Calculated properties

formula  space group  system  method  remark  result
hexagonal ScCu2In3  P6/mmm  -  DFT (r2SCAN)  -  formation energy -0.03 eV per atom
tetragonal NbRe4  I4/mmm  -  r²SCAN+SOC  -  formation energy 0.08 eV per atom
L12 PtNi3  Pm-3m  -  DFT-PBEsol  -  formation energy -0.07 eV per atom
Na2Cu2ZrSe4  C2/m  on the lattice of Na2Cu2ZrS4  DFT (r2SCAN)  without LO-TO splitting  highest zone-center phonon 254 cm⁻¹
Si3GeS6Se2  P1  -  rVV10  doubtful: it relaxed to a cell whose proportions differ from the given one's by over 8%  formation energy -0.56 eV per atom
rhombohedral PtZrF6  R-3  -  SevenNet-0 (machine-learned potential)  doubtful: it relaxed to a cell whose proportions differ from the given one's by over 8%  volume 15.9 Å³ per atom
cubic BaSr3O4  Pm-3m  pressurized to 6 GPa  N12-SX  -  calculated smallest direct gap 3.834 eV
rhombohedral TlCoF6  R-3  -  rMS-RPBEl  -  density of states within about 0.2 eV of the Fermi level 0.571 states/eV per atom; spin polarisation near the Fermi level -99.76 %; largest spin moment on one atom 3.164 μB
LaSc2Ga2  I4/mmm  -  r²SCAN+rVV10  -  volume 23.9 Å³ per atom
tetragonal Pb2MgSnTe4  P4mm  -  TPSS  doubtful: it includes the strain energy of another functional's geometry  formation energy -0.48 eV per atom
MgAg4Sn  F-43m  -  MACE-MPA-0 (machine-learned potential)  -  volume 20.5 Å³ per atom
Ag2Ga2SeSTe2  C2  -0.5% biaxial strain in the (001) plane  DFT (r2SCAN)  -  calculated smallest direct gap 1.034 eV
orthorhombic Ta3Nb5Au2  Amm2  pressurized to 2 GPa  DFT-PBEsol  -  volume 17.2 Å³ per atom
trigonal Cr3Co4Ge2  P-3m1  -  DFT (r2SCAN)  -  calculated band gap 0.00 eV
trigonal AlIn5P6  P-31m  -  hybrid DFT (HSE06)  -  calculated band gap 0.00 eV
orthorhombic Ti2PdB2  Cmmm  -  SevenNet-0 (machine-learned potential)  doubtful: it relaxed to a cell whose proportions differ from the given one's by over 8%  bulk modulus 166 GPa